r2SCAN+rVV10 gives the (011) face of I2 Tl1 (P2$_{1}$/c, No. 14) a surface formation energy of 0.20 J/m^2. r2SCAN+rVV10 predicts that SnBi6Sb2Se (Imm2) has an E$_{form}$ of -0.06 eV atom⁻¹.